First-principles data

PBEsol predicts that monoclinic CrHf3N6Ti2 (Pm, monoclinic) has a calculated energy band gap of 0.0 eV.